First-principles data

At the r2SCAN on r2SCAN+rVV10 geometries level, 2H-MoS2 (P63/mmc) with Ti on 12.5% of the Mo sites (2.3×10²¹ cm⁻³) (bulk layered crystal, periodic array of neutral dopants, at the undoped r2SCAN+rVV10 lattice, no spin-orbit coupling) (remark: the same calculation in HSE06 missed its lab check) shows a computed bandgap shift of the undoped host with the same number of holes and a uniform compensating background of 0.032 eV, a m*$_{h}$,opt of the undoped host at matched carrier density with jellium compensation of 1.11 m_0 and an unscreened plasma energy of the pristine host with as many holes and a uniform compensating background charge of 2.39 eV.